r²SCAN+D4 predicts that HfNbS6 (space group Pm) has a mass density of 4.82 g/cc.